Simulation summary

Q: What does DFT-PBEsol give for YNi2Sb2 (100) in P4/nmm (8.7 Å film)?
A: The N(E) within ~0.2 eV of E_F is 0.568 states/eV per atom.

Q: What does DFT-HSE06 give for Ba2Cu3Se2O2 (100) in I4/mmm (8.0 Å film) (remark: doubtful)?
A: The N(E) within ~0.2 eV of E_F is 0.142 states/eV per atom.